Computed values

the reaction RhCp(CO)2(g) + 12 H2O(g) → Rh(s) + 7 CO2(g) + 29/2 H2(g) was studied in rev-vdW-DF2 (remark: this method missed its lab check, putting depositions too far uphill), where its electronic energy of reaction equals 3.73 eV, its Gibbs reaction energy at 200 °C, all gases at 1 bar each equals -2.80 eV, its Gibbs reaction energy at 300 °C, all gases at 1 bar each equals -3.64 eV and its Gibbs reaction energy at 400 °C, all gases at 1 bar each equals -4.52 eV.

the reaction 1/2 [RuCl2(CO)3]2(g) + HCOOH(g) → Ru(s) + CO2(g) + 3 CO(g) + 2 HCl(g) was studied in r2SCAN+rVV10//rev-vdW-DF2 (remark: this method missed its lab check, putting depositions too far uphill), where its electronic energy of reaction equals 3.55 eV, its Gibbs reaction energy at 200 °C, all gases at 1 bar each equals 0.15 eV, its Gibbs reaction energy at 300 °C, all gases at 1 bar each equals -0.47 eV and its Gibbs reaction energy at 400 °C, all gases at 1 bar each equals -1.09 eV.

Within optB88-vdW//rev-vdW-DF2, the reaction MoH2Cp2(g) + 2 CH3CH(CH3)OH(g) → Mo(s) + 2 cyclo[CH2CH2CH2CHCH](g) + 2 CH3C(CH3)O(g) (remark: this method missed its lab check, putting depositions too far uphill) is found to have an electronic energy of reaction of -0.80 eV, a Gibbs reaction energy at 200 °C, all gases at 1 bar each of -1.75 eV, a Gibbs reaction energy at 300 °C, all gases at 1 bar each of -1.96 eV and a Gibbs reaction energy at 400 °C, all gases at 1 bar each of -2.17 eV.